DFT results

orthorhombic La3MgAg (Cmcm, No. 63) | r²SCAN | T_ord (mean field) 136 K | Weiss temperature 123 K
orthorhombic BaMnS2 (Pnma, No. 62) | r²SCAN | T_ord (mean field) 606 K | Weiss temperature -624 K | spin-wave bandwidth 67 meV | fastest spin-wave speed 28 km s⁻¹ | smallest spin wave velocity 2.1 km s⁻¹